Simulation summary

Crystal & Case & Theory & Remark & Surface-dipole contribution to the work function change on coating (vacuum-level step, no band bending) [eV] \\
\hline
bare rutile TiO2(110) & ordered monolayer of the sulfonic acid C12H26O3S (R-SO3H → RSO3* + H*, R = dodecyl, H* on a surface anion), 2.61 molecules per nm², 1 per cell & BEEF-vdW on rev-vdW-DF2 geometries & this kind of calculation missed its lab check; sensitive to the slab's thickness; such changes were mostly too negative & -0.60 \\